HSE06 hybrid DFT gives interstitial O near the a-HfO₂/a-Al₂O₃ interface (5.8 Å into the amorphous HfO2 from interface 1, bonded to 3 Hf + 1 O at charge +2, bonded to 4 Hf at charge -2) (remark: one site in one model; a metastable level; includes a wider rearrangement of the stack; the defect moves or rebonds away from this site; not converged with the cell's size; its depth differs with its charge; this method missed its lab check) a transition level above valence band of amorphous HfO2 (0/-1) of 1.78 eV, a transition level below conduction band of amorphous HfO2 (0/-1) of 3.78 eV, a transition level above valence band of amorphous Al2O3 (0/-1) of 1.95 eV and a transition level below conduction band of amorphous Al2O3 (0/-1) of 3.49 eV.
TASK gives interstitial O near the a-HfO₂/a-SiO₂ interface (6.0 Å into the amorphous HfO2 from interface 1, bonded to 2 O at charge +2, bonded to 3 Hf at charge -2) (remark: one site in one model; the same calculation in HSE06 missed its lab check) a transition level above valence band of amorphous HfO2 (+2/+1) of 0.71 eV and a transition level above valence band of amorphous HfO2 (+1/0) of 0.77 eV.